Computed values

VMoN2 [P-6m2]
functional: PBE
enthalpy of formation: -0.78 eV atom⁻¹

TaPbSe2 [P-6m2]
functional: PET-OMAD-S (machine-learned potential)
enthalpy of formation: -0.69 eV atom⁻¹